Computed values

1. copper diselenide (010) (Pnnm) deposited on Hf2Te(001) (C2/m): r2SCAN+rVV10 separation work 1.32 J m-2, shortest nearest-neighbor distance across the interface 2.55 angstrom, work function difference (CuSe2 minus Hf2Te) 1.84 eV
2. I-42m Cu2CdSiTe4(001) on Pm-3m SrTiO3(100): r2SCAN+rVV10 separation work 0.647 J m-2, shortest nearest-neighbor distance across the interface 1.91 angstrom, potential step due to the interface dipole 2.03 eV
3. germanium(111) (Fd-3m)/boron arsenide (111)B (F-43m) stack: r2SCAN+rVV10 with HSE06 band edges valence band lineup (Ge measured from BAs) 0.486 eV, conduction band lineup (Ge measured from BAs) -0.598 eV
4. lanthanum monoselenide (100) (Fm-3m) deposited on lanthanum oxyorthosilicate (010) (P2_1/c): r2SCAN+rVV10 shortest nearest-neighbor distance across the interface 2.42 angstrom, potential step due to the interface dipole 0.624 eV
5. niobium nitride (10-12) (P-6m2) deposited on calcium oxide (100) (Fm-3m): r2SCAN+rVV10 shortest nearest-neighbor distance across the interface 1.96 angstrom, potential step due to the interface dipole 2.03 eV
6. HgCd2 (No. 139): DFT-r2SCAN shear modulus G 12 GPa, E 33 GPa
7. silver(111) (Fm-3m) deposited on yttrium phosphate (110) (I4_1/amd): r2SCAN+rVV10 shortest nearest-neighbor distance across the interface 2.41 angstrom, potential step due to the interface dipole 0.140 eV
8. P4/ncc Sr3SiO5(100) on P-3m1 BaMg2P2(10-11): r2SCAN+rVV10 separation work 1.11 J m-2, shortest nearest-neighbor distance across the interface 1.97 angstrom, potential step due to the interface dipole -2.26 eV